DFT results

## Sb2O2BrCl (space group Pm)
DFT-r2SCAN results
calculated Kane energy at the minimum direct band gap: 3.36 eV